First-principles data

compound; system; theory; remark; E_ads of the molecule (negative = bound) [eV]
amorphous SiO₂ film surface with an areal OH density of 4.1/nm²; "bis(ethylcyclopentadienyl)ruthenium adsorbed on a full inhibitor layer of (3-aminopropyl)triethoxysilane (bound by APTES + H* → SiC7H18NO2* + C2H6O; 1.4 per nm²), A = 1.45 nm² per cell"; ωB97M-V//r²SCAN+rVV10; "not checked against measurements; one patch of a glass that a learned potential made; the slab has a lower form"; -0.99